| Formula | System | Theory | Remark | Effective CN of Si | Mean bond distance of Si to its bonded neighbours [angstrom] | Effective CN of Hf | Mean bond distance of Hf to its bonded neighbours [angstrom] | Effective CN of Zr | Mean bond distance of Zr to its bonded neighbours [angstrom] |
|---|---|---|---|---|---|---|---|---|---|
| Hf$_{0.75}$Zr$_{0.25}$O$_2$, tetragonal, S.G. P42/nmc, 6.25% of cation sites occupied by Si | σ = 0, single SQS configuration, Hf$_{23}$Zr$_7$Si$_2$O$_{64}$ | r2SCAN+rVV10 | the tetragonal cell is distorted, and is tetragonal only on average | 4.0 | 1.673 | 6.4 | 2.123 | 6.6 | 2.138 |